* (101)-oriented alpha-cristobalite SiO2 with 4.9 Q3 Si-OH surface sites per nm², band of the rock of CH3 bonded to Ga (3 modes per cell) at the reacting site after the step O-H* + GaMe3 → O-GaMe2* + CH4, cell covering 1.6 square nanometres: r2SCAN+rVV10 (remark: not checked against measurements; the product may have lower forms) infrared band strength per cell for out-of-plane polarisation 55 km/mol
* GaAl7N8 in Cm, Be on Al's site, an ordered alloy, on the 4b site with 4 N neighbours at a mean 1.89 Å, with the pure elements as reservoirs: r2SCAN with HSE06 band edges (remark: not checked against measurements) formation energy (EF = Eg/2) 1.89 eV, lowest-formation-energy charge state at midgap -1 e